Computed values

According to mBEEF, AgHg2InSe2S2 (space group Fmm2, No. 42) has an E_form of -0.34 eV/atom.
At the AM05 level, a neutral Ag-on-Cl antisite (5-fold site) in CsAgCl3 (space group I4/mmm) (40-atom cell, from the pure elements) (remark: doubtful: it includes the strain energy of another functional's geometry) shows a formation energy of 1.47 eV.
According to AM05, a neutral vacancy on the Cu sublattice (V_Cu) in Co3CuAl2 (space group P4mm, No. 99) (simulation box of 24 atoms) has a density of states within about 0.4 eV of the Fermi energy of 0.948 states/eV per atom, a spin polarisation near the Fermi level of -21.34 %, a total spin magnetic moment of the cell of 8.932 μ_B and a maximum site-projected spin moment of 1.334 μ_B.
At the DFT-LDA level, a neutral vacancy on the Si sublattice (V_Si) (site 14 of 14) in ordered Sn0.0625Ge0.0625Si0.875 (space group R3m, No. 160) (48-atom supercell, referenced to the pure elements) (remark: doubtful: it includes the strain energy of another functional's geometry) shows a formation energy of 1.99 eV.
According to HSE12s, a neutral Pt-on-Ge antisite (Pt_Ge) (4-fold site) in Ca2Cu4PtGe3 (space group P-4m2, No. 115) (simulation box of 30 atoms) has a density of states within about 0.4 eV of the Fermi energy of 0.322 states/eV per atom.
According to r2SCAN meta-GGA, In on the Sn site (In_Sn) (site 2 of 3) in ordered Sn0.5Ge0.5 (space group P-1, No. 2) (1 of 12 replaced) has a density of states within about 0.4 eV of the Fermi energy of 0.178 states/eV per atom.
According to optB88-vdW, the (11-20) surface of BaZn2Sb2 (space group P-3m1, No. 164) (t_film = 9.1 Å) has a calculated energy gap of 0.82 eV.
At the HSE12s level, the (010) surface of SrSnS2 (space group P21/m, No. 11) (t_film = 10.4 Å) shows an ionization potential (IP) of 4.03 eV.
At the BEEF-vdW level, neutral interstitial Cd (Cd_i) in ilmenite CdSnO3 (40-atom supercell, referenced to the pure elements) (remark: doubtful: it includes the strain energy of another functional's geometry) shows a formation energy of 3.49 eV.
At the MACE-MPA-0 (machine-learned potential) level, Rb2LaOsO6 (space group Fm-3m, No. 225) shows a Voigt–Reuss–Hill shear modulus of 46.36 GPa, a VRH Young's modulus of 120.8 GPa, an elastic stiffness c11 of 187.6 GPa, an elastic stiffness c12 of 59.09 GPa, an elastic stiffness c44 of 37.18 GPa and a Poisson's ratio (Voigt–Reuss–Hill average) of 0.302.
According to r2SCAN+rVV10, Pt on the Ni site (Pt_Ni) in TiNiP (space group Pnma, No. 62) (1 of 8 replaced) has a density of states within about 0.4 eV of the Fermi energy of 0.628 states/eV per atom.
According to PBEsol+DMFT, the (100) surface of SrNi2Si (space group Pmmn, No. 59) (t_film = 4.0 Å) has a maximum long-time d-shell magnetic moment in the paramagnetic phase of 0.034 μ_B, a highest instantaneous on-site magnetic moment of the d electrons of 0.907 μ_B and a quasiparticle mass enhancement of 1.154.
According to r2SCAN meta-GGA, the (001) surface of Cu4MnSe4 (space group I-42m, No. 121) (t_film = 5.6 Å) has a mean nearest-neighbor separation of 2.343 Å, a film thickness measured between the outermost atomic centers of 5.028 Å and a shortest interatomic distance d_min of 2.280 Å.
According to HISS, Na2NiPbO4 (space group P2/m, No. 10) has a calculated maximum bandgap in the neighbourhood of the Fermi energy of 2.878 eV, a calculated HOMO-LUMO gap of 2.878 eV and a maximum site-projected spin moment of 1.774 μ_B.
According to vdW-DF2, Ba on the La site (Ba_La) in LaPbO2Cl (space group P21/m, No. 11) (1 of 6 replaced) has a total spin magnetic moment of the cell of 1 μ_B and a maximum site-projected spin moment of 0.210 μ_B.
According to DFT (PBEsol), In3SnBi (space group P21/m, No. 11) has a shortest interatomic distance d_min of 3.126 Å.